| compound | symmetry | method | mass density [g/cm3] | E_compound − E_competing phases [meV atom⁻¹] | cohesive energy E_c [eV atom⁻¹] | DOS at the Fermi level [per eV per atom] | expt. |
|---|---|---|---|---|---|---|---|
| Ni | Fm-3m | r²SCAN | 9.27 | 0 | 4.65 | 1.18 | density 8.8 g/cm³ (fcc, 293 K), cohesive energy 4.44 eV per atom (0 K) |